DFT results

Si (Fd-3m) with C on 1.85% of the Si sites (9.2×10²⁰ cm⁻³), periodic array of neutral dopants, at the undoped r2SCAN lattice, no spin-orbit coupling | LAK on r²SCAN geometries (remark: not checked against measurements) | VBM energy of the doped crystal relative to the pristine VBM, after alignment at the host cores 0.007 eV | remaining spectral weight at the top of the valence band 97 % | proportion of the VBM wavefunction residing on C 1.3 % | dopant-induced CB edge shift (host-core reference) -0.013 eV | remaining spectral weight at the bottom of the conduction band 88 % | C contribution to the conduction band minimum 3.9 %
Si(100)-(2×1):F with F–Si–Si–F dimers, C atom (in CH3; bonded to 3 H, and to Si of the surface) of reacted AlMe3 (split into C2H6AlF (with F from the slab, on F) and CH3 (on Si)), coverage = 0.85/nm2 | r²SCAN+rVV10 (remark: other products may be lower) | d_C-H 1.09 angstrom | interatomic distance of the C-Si bond (adsorbate to substrate) 1.88 angstrom | height relative to the topmost heavy atom of the surface before adsorption 0.3 angstrom